Simulation summary

[PBEsol] LiRhTlV in No. 216: computed E_gap = 0.36 eV
[BEEF-vdW] ordered Cd₀.₄Mg₀.₆S₀.₆Se₀.₄ in No. 44, biaxially strained by +1.6% in the (010) plane, cell otherwise fixed: electron band mass = 0.20 m_0
[PBEsol] Al₆CoCuPt₄ in No. 139: computed E_gap = 0.00 eV
[SCAN] ScSbSTe2 in Cm: computed E_gap = 0.00 eV
[PBEsol] NaLi2AcP2 in P-3m1, -1.6% uniaxial strain along [0001]: mean atomic volume = 19.6 Å³ per atom
[HSE06] Hf₂O₆SnSr in No. 146: computed lowest direct bandgap = 4.247 eV, directional harmonic mean hole mass ⟨1/mh*⟩⁻¹ = 1.028 m_0
[HSE06+D3(BJ)] A7 P, +1% uniaxial strain parallel to [1-100]: average DOS within approximately ±0.2 eV of the Fermi level = 0.101 states/eV per atom
[PBEsol+DMFT] ordered MoVS₀.₅Te₃.₅ in No. 156, -0.5% uniaxial strain parallel to [0001]: largest screened d-shell local moment in the paramagnetic phase = 0.739 μB, largest instantaneous d-electron local moment = 2.002 μB, ratio of the quasiparticle effective mass to the band mass = 1.629